DFT results

crystal; symmetry; system; method; result
TaW3; Fm-3m; (111) surface; r2SCAN+rVV10; surface energy per unit area 4.19 J m-2
Ge3N4; P31c; Ga at the Ge position; r2SCAN, against HSE06's band edges; "acceptor level above the VBM 0.97 eV; deepest defect level measured from the nearest band edge 0.97 eV; defect-related photoluminescence (PL) peak energy 2.11 eV; classical capture barrier height in the configuration coordinate diagram 1.55 eV"
GaCdCuS3; Cm; -; HSE06; "calculated min. direct gap 1.46 eV; calculated electronic band gap Eg with SOC included 1.46 eV"
Li2CdGeS4; Pmn21; -; r2SCAN+rVV10; "conduction-band density of states effective mass 0.30 m_e; hole DOS mass 2.04 m_e; minimum energy separation to the next conduction band for states near the CBM 0.42 eV; electron effective mass in the lightest direction 0.21 m_e; m*e along the heaviest axis 0.38 m_e; splitting between the spin-up and spin-down conduction band minima 0.00 eV"
IrMgO4(1 1 0); P2/c; -; r2SCAN; r2SCAN molecular adsorption energy of H2 -0.20 eV
Sr2PaO4; Pbam; -; PBEsol+U; "high-frequency dielectric constant 4.09; min ω_opt(Γ) 64 cm-1; maximum phonon frequency ω_max at Γ (with NAC) 567 cm-1"
half-Heusler BiPtY; -; -; r2SCAN+rVV10; "elastic shear modulus 48 GPa; tensile modulus 124 GPa"
pseudowollastonite-type SrGeO3; C2/c; -; r2SCAN; high-frequency dielectric constant ε∞ (r2SCAN) 2.86
AgIn(SeO4)2; C2/m; -; r2SCANh; calculated electronic band gap 2.59 eV
Ag5InSn; P21/m; -; r2SCAN; mean atomic volume 18.9 Å^3/atom
Al7Pt4Ca3; C2/m; -; r2SCAN; bulk modulus K 101 GPa
Mg4Sb2O9; P-3c1; -; r2SCAN+rVV10; "mass density 5.02 g/cc; cohesive energy Ec 5.00 eV atom⁻¹"